Simulation summary

With DFT (r2SCAN), we obtain for orthorhombic MnNi4Pt (Cmmm, No. 65) (uniaxially strained by -1.5% along [100]) a longest Pt bond length in the first coordination shell of 2.615 Å and a mean lateral strain ε_lat of 0.563 %.